Computed values

silicon (Si) (#227), pure shear stress on the (111) plane in the [$\bar{1}$$\bar{1}$2] direction
functional: r2SCAN
true shear stress (at 1.4% shear strain): 0.87 GPa
true shear stress (at 3.5% shear strain): 2.21 GPa
true shear stress (at 7% shear strain): 4.56 GPa
true shear stress (at 10.5% shear strain): 7.02 GPa
true shear stress (at 14% shear strain): 9.43 GPa
true shear stress (at 17.5% shear strain): 11.6 GPa